Calculated properties

When (001)-oriented polar orthorhombic Hf₀.₅Zr₀.₅O₂ (space group Pca2_1) between short-circuited titanium-terminated TiN(111) electrodes (8 cation planes thick, ordered alloy, rock-salt TiN strained to fit the film, abrupt single-domain model, polarization counted from cubic fluorite, polarized from bottom to top, with one added H atom between cation planes 7 and 8 from the bottom, one per 79 Å², neutral cell) is calculated with spin-polarized r²SCAN+rVV10 on geometries relaxed without spin (remark: not checked against measurements; the film became distorted at an interface), the formation energy of the inserted hydrogen atom relative to H₂ at 0 K, uncorrected is 0.01 eV.

We ran RPBE on r²SCAN+rVV10 geometries on the short-circuited Mo(110)/Pca2_1-Hf₀.₅Zr₀.₅O₂(001)/Mo(110) heterostructure (8 cation planes thick, ordered alloy, bcc Mo strained to fit the film, abrupt single-domain model, polarization counted from cubic fluorite, polarized from bottom to top, with one added H atom between cation planes 3 and 4 from the bottom, one per 79 Å², neutral cell) (remark: not checked against measurements) and found that its formation energy of the inserted hydrogen atom relative to H₂ at 0 K, uncorrected is 1.47 eV.